{"compound": "nickel monosilicide (NiSi)", "space_group": "Pmmn, No. 59", "system": "(010) facet, 11.4-Å-thick slab", "method": "PET-OMAD-S (machine-learned potential)", "surface energy per unit area [J/m²]": 1.86}
{"compound": "Pd2BiSb", "space_group": "P-6m2, No. 187", "system": "(11-20) facet, 10.5-Å-thick slab", "method": "r2SCAN+rVV10", "remark": "doubtful: it includes the strain energy of another functional's geometry", "surface energy per unit area [J/m²]": 0.94}